DFT results

hafnium zirconium selenide (HfZr3Se12) in Cm, no. 8, [010] axis strained uniaxially by +3% / rVV10 / hole effective mass (harmonic mean over directions) 0.459 m_0 / E_strained − E_unstrained 7.220 meV atom⁻¹ / uniaxial stress (+ tensile, − compressive) 3.061 GPa
C6H14O5 in C2, at 3 GPa / rVV10 (remark: doubtful) / hole effective mass (harmonic mean over directions) 2.196 m_0
barium lanthanum aluminum sulfide (BaLaAlS4) in P21/m, no. 11 / DFT-PBEsol / hole effective mass (harmonic mean over directions) 0.586 m_0
C9H11NO3 in P1, no. 1 / HSEsol (remark: doubtful) / hole effective mass (harmonic mean over directions) 6.486 m_0
SrCu2GeTe4 in I-42m, no. 121 / DFT-r2SCAN (remark: doubtful: it relaxed to a cell whose proportions differ from the given one's by over 8%) / hole effective mass (harmonic mean over directions) 0.602 m_0
cesium lithium yttrium iodide (Cs2LiYI6) in Fm-3m, no. 225, [110] axis strained uniaxially by +1% / TASK (remark: doubtful) / hole effective mass (harmonic mean over directions) 1.055 m_0
Pb5STe4 in R-3m, no. 166, +2.25% biaxial strain parallel to (11-20), zero out-of-plane strain / DFT-PBEsol / hole effective mass (harmonic mean over directions) 0.130 m_0 / E_strained − E_unstrained 10.33 meV atom⁻¹ / average in-plane stress (σxx + σyy)/2 (tensile > 0) 2.222 GPa
CH2Br2 in C2/c, no. 15 / HSE06+D3 (remark: doubtful) / hole effective mass (harmonic mean over directions) 2.764 m_0
barium scandium tin fluoride (BaScSnF) in P4/nmm, no. 129 / GLLB-SC (remark: doubtful) / hole effective mass (harmonic mean over directions) 2.288 m_0
Cd6S2Se3Te in Pm, no. 6, [001] axis strained uniaxially by -1.6% / PBEsol+D3 / hole effective mass (harmonic mean over directions) 0.205 m_0
lithium oxide (Li2O) in Pnma, no. 62 / AM05 (remark: doubtful) / hole effective mass (harmonic mean over directions) 1.520 m_0
BaHfSb2O8 in C2/m, no. 12, (001)-plane biaxial strain: -0.75% / DFT-HSE06 (remark: doubtful) / hole effective mass (harmonic mean over directions) 3.506 m_0